Calculated properties

the reaction Ti(CH3CH(CH3)O)4* + H* → Ti(CH3CH(CH3)O)3* + CH3CH(CH3)OH* on Si-terminated C54-TiSi2(111) precovered with 13.2 H per nm² (1.82 nm² cell) was studied in rev-vdW-DF2 (remark: the layer has a lower arrangement that the search missed; the surface itself rearranges; the layer rearranges into a higher form than its reference, and a lower one may exist; the search may have missed a lower arrangement of the layer; may include a further rebuilding of the surface; the barrier may be too low, as DFT didn't follow the whole path), where its stretched Ti-O bond length in the TS geometry (bond breaking) equals 3.59 Å, its transition-state O–H distance for the bond being formed equals 1.34 Å, its abs(ν_imag) at the TS, rigid slab equals 1369 cm⁻¹, its net charge on the adsorbate at the saddle point (Bader partitioning) equals -0.55 e and its ZPE(TS) − ZPE(reactant state) equals -0.09 eV.